compound, functional, remark, result
one adsorbed antimony atom at a step with a triangular microfacet (B type) on the (111) surface of platinum, transition-state theory on RPBE with PBEsol's prefactor, "the same calculation in r2SCAN+rVV10 missed its lab check on barriers; the program warned about an electronic state; the prefactor is assumed, and may be tenfold off", push-out rate per path for descending the step at 25 °C 130 s⁻¹; push-out rate per path for descending the step at 100 °C 15000 s⁻¹; push-out rate per path for descending the step at 250 °C 3.5e+06 s⁻¹; push-out rate per path for descending the step at 400 °C 7e+07 s⁻¹
Co monomer at an A step (square microfacet) on Ru(0001), transition-state theory on r2SCAN+rVV10 with PBEsol's prefactor, "this method missed its lab check on barriers; the program warned about an electronic state; the slab's magnetism may be an artefact; the prefactor is assumed, and may be tenfold off", push-out rate per path for descending the step at 25 °C 160 s⁻¹; push-out rate per path for descending the step at 100 °C 19000 s⁻¹; push-out rate per path for descending the step at 250 °C 4.5e+06 s⁻¹; push-out rate per path for descending the step at 400 °C 9.2e+07 s⁻¹
a single Ni adatom at an A step (with a square microfacet) of Ir(111), transition-state theory on RPBE with r2SCAN+rVV10's prefactor, "the same calculation in r2SCAN+rVV10 missed its lab check on barriers; functionals disagree on its spin; the prefactor is assumed, and may be tenfold off", push-out rate per path for descending the step at 25 °C 9.2e-05 s⁻¹; push-out rate per path for descending the step at 100 °C 0.19 s⁻¹; push-out rate per path for descending the step at 250 °C 1100 s⁻¹; push-out rate per path for descending the step at 400 °C 140000 s⁻¹
a single Fe adatom at an A step (with a square microfacet) of Cu(111), transition-state theory on PBEsol with r2SCAN+rVV10's prefactor, "the same calculation in r2SCAN+rVV10 missed its lab check on barriers; the prefactor is assumed, and may be tenfold off", push-out rate per path for descending the step at 25 °C 7.8e+07 s⁻¹; push-out rate per path for descending the step at 100 °C 6.1e+08 s⁻¹; push-out rate per path for descending the step at 250 °C 6.3e+09 s⁻¹; push-out rate per path for descending the step at 400 °C 2.3e+10 s⁻¹
single Ti adatom at a close-packed step of Ag(100), transition-state theory on RPBE with r2SCAN+rVV10's prefactor, "the same calculation in r2SCAN+rVV10 missed its lab check on barriers; the adatom is metastable, as it's lower once it enters or rearranges the surface; the prefactor is assumed, and may be tenfold off", push-out rate per path for descending the step at 25 °C 7.5e+09 s⁻¹; push-out rate per path for descending the step at 100 °C 2.7e+10 s⁻¹; push-out rate per path for descending the step at 250 °C 1.1e+11 s⁻¹
"a single Al adatom at a B step (with a triangular microfacet), with Ag in every second site of its edge, of Al(111)", transition-state theory on r2SCAN+rVV10, "this method missed its lab check on barriers; the adatom is metastable, as it's lower once it enters or rearranges the surface; the added element's arrangement is assumed; the prefactor is assumed, and may be tenfold off; only a scale, as the barrier is under 3 kT", push-out rate per path for descending the step at 250 °C 1.2e+11 s⁻¹; push-out rate per path for descending the step at 400 °C 2.3e+11 s⁻¹